Simulation summary

Ca3WO6 in P21/c
functional: HSE06
computed smallest direct gap: 4.98 eV
crystallographic density D_x: 5.17 g cm⁻³
ΔE vs. competing phases: 21 meV atom⁻¹

KGeTaO5 in Pna21
functional: HSE06
computed smallest direct gap: 5.68 eV

ScSiS3 in R-3
functional: HSE06
computed smallest direct gap: 2.16 eV

monoclinic Rb2TiO3 in C2/m
functional: r2SCAN
computed smallest direct gap: 3.99 eV

rhombohedral GdCuO2 in R-3m
functional: HSE06
computed smallest direct gap: 3.99 eV
computed electronic band gap E_g with SOC included: 3.85 eV

monoclinic SbSe2 in C2/m
functional: r2SCAN+rVV10
computed smallest direct gap: 1.40 eV

cubic TiSn6O8 in F-43m
functional: HSE06
computed smallest direct gap: 2.57 eV

TaNbO5 in Pnma
functional: HSE06
computed smallest direct gap: 4.01 eV
computed electronic band gap E_g with SOC included: 3.75 eV